With r2SCAN+rVV10, we obtain for WSi2As2P2 (R3m, No. 160) (temperature: 300) a lattice thermal conductivity along the most conductive direction at room temperature (dispersion-corrected r2SCAN) of 112.3 W m-1 K-1, a mean κ_lat at room temperature with no phonon–isotope scattering (r2SCAN phonon BTE) of 79.95 W m-1 K-1, a four-phonon (4ph) share of scattering among the phonons responsible for heat transport at room temperature from the Peierls–Boltzmann equation in r2SCAN of 13.0 %, a phonon MFP at 50% of cumulative κ_L at room temperature from the Boltzmann transport equation with r2SCAN of 269.3 nm, a κ_ph,a (300 K, r2SCAN BTE) of 112.31 W m-1 K-1 and a lattice thermal cond. κ_latt ∥ b (T = 300 K, r2SCAN, Boltzmann eq.) of 112.31 W m-1 K-1.